Crystal	System	Method	Remark	Result
amorphous La20Al20O60	substitutional Bi impurity at the La site, mean over sites, Fermi level at the valence band's top, against rhombohedral Bi and double hcp La	DFT-r2SCAN	the same calculation in HSE06 failed its lab check; a learned potential made the glass	formation energy (charge +1) 6.09 eV; formation energy (charge 0) 6.23 eV; formation energy (charge -1) 9.47 eV
amorphous Al50N50	substitutional Cu impurity at the Al site, EF = E_VBM, μ_Cu = E(fcc Cu), μ_Al = E(fcc Al), energies per atom, average over sites	DFT-r2SCAN	the same calculation in HSE06 failed its lab check in oxides; a learned potential made the glass	formation energy (charge -1) 5.94 eV; formation energy (charge -2) 7.76 eV
amorphous Zr33.33O66.67	substitutional Co impurity at the Zr site, averaged over sites, EF = E_VBM, chemical potentials from fcc Co and ω-phase Zr	DFT-r2SCAN	the same calculation in HSE06 failed its lab check; a learned potential made the glass	formation energy (charge -1) 9.77 eV; formation energy (charge -2) 11.66 eV; formation energy (charge -3) 15.49 eV